DFT results

| Formula | Symmetry | Case | Theory | Result |
|---|---|---|---|---|
| PtPd2Au | P4/mmm | +1% biaxial strain in the (001) plane | PET-OMat-S (machine-learned potential) | energy relative to the unstrained structure 0.937 meV per atom; half-trace of the in-plane stress tensor (compression negative) 0.924 GPa |
| CdHg2Zn2S5 | C2221 | on the lattice of MgHg2Zn2S5 | HSE06 | computed E_gap 1.6 eV |